Computed values

Within r2SCAN meta-GGA, CoNi2AgN (space group P4/mmm) is found to have a field gradient Vzz (Co) of -7.01 ×10²¹ V/m², a field gradient's asymmetry (Co) of 0.00, a quadrupole coupling size (Co) of 71.1 MHz, a highest NQR line (Co) of 15.2 MHz, a field gradient Vzz (Ni) of 3.63 ×10²¹ V/m² and a field gradient's asymmetry (Ni) of 0.84.

Within r²SCAN + spin-orbit coupling, Ba8AgBi5 (space group I-4) is found to have a valence spin splitting of 160 meV, a conduction spin splitting of 13 meV and a conduction spin splitting coefficient α of 0.14 eV Å.

Within HSE06 hybrid DFT, Na3NiSn3O8 (space group R-3m) is found to have a calculated band gap of 0.0 eV.

Within r2SCAN meta-GGA, Ta3Co3N (space group Fd-3m) (remark: metallic, and in good metals electrons carry most of the heat) is found to have a bulk over shear modulus of 2.56, a longitudinal sound speed of 5.20 km/s, a transverse sound speed of 2.64 km/s, a mean sound speed of 2.96 km/s, a Debye temperature of 377 K and a minimum lattice thermal conductivity of 1.1 W/(m K).